According to LDA (VWN), 2H-SnS2 in P-3m1, No. 164 (-1.5% (0001) biaxial strain, out-of-plane dimension fixed) has an electron band mass of 0.34 m₀.